[r2SCAN] SnTh₃C (No. 63): crystallographic density D_x = 10.46 g/cm³, cohesive energy (E_coh) = 6.23 eV/atom, Fermi-level density of states = 0.74 per eV per atom
[r2SCAN] YAlAc2O6 (Fm-3m) (remark: without LO-TO splitting): highest Γ-point phonon frequency = 774 cm⁻¹